At the r²SCAN and r²SCAN+rVV10 level, AgAl₅Se₈ (space group P4̄2m, No. 111) shows a n (E ⊥ c) of 2.373 and a refractive index for light polarized along the c axis of 2.380.